Simulation summary

gas-phase reaction cyclo[C(CH3)CH2CH2CH2CH2CH] → cyclo[C(CH3)CH2CH2CH2CHCH] + H / a collision-limit estimate on r2SCAN-D4//PBE0-D3(BJ) with Lindemann falloff (remark: not checked against measurements) / upper-limit log10 k (k in s⁻¹) at 300 °C with 100 Pa of N$_2$ as bath gas -12.0
gas-phase reaction POF3 → PF3 + O / a collision-limit estimate on r2SCAN-D4//PBE0-D3(BJ) with Lindemann falloff (remark: not checked against measurements; the products need a change of spin) / upper-limit log10 k (k in s⁻¹) at 300 °C with 100 Pa of N$_2$ as bath gas -33.9